Computed values

| compound | symmetry | method | calculated band gap Eg [eV] | experimental value |
|---|---|---|---|---|
| weberite-type La3TaO7 | Cmcm | DFT-HSE06 | 5.1 | band gap = 4.6 eV (orthorhombic weberite) |
| Y4Bi2O11 | C2 | DFT-r2SCAN | 1.3 | - |
| Nb2SiC | P63/mmc | DFT-HSE06 | 0.0 | - |
| K2PtSb2 | Cmmm | r2SCAN+rVV10 | 0.0 | - |
| Mg3V2O8 | I-4 | r2SCAN+U | 3.5 | Mg3V2O8 (Cmce): optical gap = 3.85 eV (fundamental absorption boundary, optical absorption) |
| TiSeS | P63mc | r2SCAN+rVV10 | 0.1 | - |
| LiAc2CuO2Se2 | P-4m2 | DFT-HSE06 | 2.9 | - |
| KBa5(BO3)3Te | I4/mcm | DFT-HSE06 | 2.3 | - |
| spinel Li2ZnMn3O8 | - | DFT-HSE06 | 3.5 | - |
| CuCdAlTe3 | Cm | DD-r2SCANH with spin-orbit coupling | 1.6 | - |
| Ga2O3 | R-3m | DFT-HSE06 | 4.2 | Ga2O3 (phase not stated): band gap = 4.8 eV (native surface oxide on Ga) |
| AsSeS | C2 | DD-r2SCANH with spin-orbit coupling | 2.3 | - |
| HfGeSe4 | P21/c | DFT-HSE06 | 1.4 | - |
| RbMgAs | P4/nmm | HSE06+D3 | 2.1 | - |
| InRhO3 perovskite | - | DFT-HSE06 | 2.2 | - |
| YIn2SbO7 | Cmcm | DD-r2SCANH with spin-orbit coupling | 4.4 | - |
| Mg7Be16N15 | C2/m | SCAN | 0.6 | - |
| InGa2Sb2As | Cmc21 | DFT-HSE06 | 0.8 | - |
| NiSn3V16O48 | P1 | DFT-HSE06 | 2.3 | - |
| BiAlTeO6 | P312 | DD-RSH-CAM with spin-orbit coupling | 4.2 | - |
| Gd3BiO6 | R-3 | DFT-HSE06 | 4.2 | - |
| Mn3ZnB4 | Pmmm | DFT-r2SCAN | 0.0 | - |
| InZrTe2 | R-3m | r2SCAN+rVV10 | 0.0 | - |
| Ba3Zr2TiO9 | P-3m1 | DFT-HSE06 | 4.1 | - |